Calculated properties

Compound & Case & Method & Remark & ΔS$_{subl}$ (T = 298 K, P = 1 bar) [J/(mol K)] \\
\hline
solid Ga(C5H7O3)3 (C5H7O3 has SMILES COC(=O)C=C(C)[O-]) & molecular crystal, space group P$\bar{1}$, Z = 2 in the primitive cell, hypothetical structure based on the Al analogue & rev-vdW-DF2 & this method missed its lab check on differences between like compounds; probably too high, as the crystal has no thermal expansion or disorder; a very soft mode may overstate the entropy and pressure & 294 \\
solid Mg(C5Me5)(C2H12B2N)(thf) (C2H12B2N has SMILES [BH3-][N+]([BH3-])(C)C) & crystalline molecular solid, P21/c symmetry, primitive-cell Z = 4 & rev-vdW-DF2 & this method missed its lab check on differences between like compounds; probably too high, as the crystal has no thermal expansion or disorder & 246 \\
solid C9H19BN2 (SMILES [BH3-]c1n(C(C)C)cc[n+]1C(C)C) & crystalline molecular solid, P21/c symmetry, primitive-cell Z = 4 & rev-vdW-DF2 & this method missed its lab check on differences between like compounds; probably too high, as the crystal has no thermal expansion or disorder; a very soft mode may overstate the entropy and pressure & 240 \\
the sublimation 1/2 Ga2(tBu)4(CH5N2)2(s) → GaC9H23N2(g) (CH5N2 has SMILES C[N-]N) & molecular crystal, space group P21/c, 2 formula units per primitive cell, hypothetical packing copied from the Al analogue, an ordered model of a disordered crystal & rev-vdW-DF2 & this method missed its lab check on differences between like compounds; probably too high, as the crystal has no thermal expansion or disorder & 233 \\